First-principles data

gaseous SiPh, name: phenylsilicon by ωB97M-V without VV10//ωB97X-D3(BJ) -> permanent electric dipole moment 2.05 D